Calculated properties

amorphous In-Ga-Zn oxide (In:Ga:Zn = 2:1:3), O atom (bonded to 1 In, 1 Ga and 2 Zn; 3.01 Å from the defect) at an O vacancy holding one H (charge -1; as H on metal; the missing O was bonded to 1 In and 3 Zn; nearest metals In at 1.6 Å, Zn at 2.0 Å, Zn at 2.0 Å, Zn at 2.2 Å and Zn at 3.1 Å) | DFT-r2SCAN (remark: not checked against measurements; a learned potential made the glass; it may ionize in a larger cell; metals trap two of the electrons, and in HSE06 such forms are almost never as stable as charge +1; without the cell's charged background, about 0.2 eV higher per unit of positive charge; with the core hole its sign may differ) | O 1s binding energy shift without final-state effects, relative to the O average in the defect-free film: 0.47 eV | initial-state ΔBE(O 1s) vs. the same atom without the defect: 0.02 eV
amorphous In-Ga-Zn-O (In:Ga:Zn = 2:3:1), O atom (of a hydroxyl; neighbours Ga at 1.96 Å (which has 5 O), Ga at 2.09 Å (5 O), In at 2.19 Å (6 O); H at 0.989 Å; 0.99 Å from the defect) at interstitial H (charge +1; as a hydroxyl; nearest metals Ga at 2.6 Å, Ga at 2.6 Å, In at 2.7 Å, Zn at 2.8 Å and Ga at 2.8 Å) | DFT-r2SCAN (remark: not checked against measurements; a learned potential made the glass; includes a lasting rearrangement of the glass; without the cell's charged background, about 0.2 eV higher per unit of positive charge; with the core hole its sign may differ) | O 1s binding energy shift without final-state effects, relative to the O average in the defect-free film: 0.69 eV | initial-state ΔBE(O 1s) vs. the same atom without the defect: 1.25 eV